Calculated properties

| Compound | Symmetry | System | Theory | Density of states within about 0.2 eV of the Fermi level [states/eV per atom] | Mean Fermi velocity [10⁵ m/s] |
|---|---|---|---|---|---|
| rhombohedral Ba2N | R-3m | pressure: 0.5 GPa | PW91 | 0.637 | 2.792 |